Computed values

At the HSE06 level, BeCdHgSe₃ (#156) shows a computed band gap of 1.16 eV.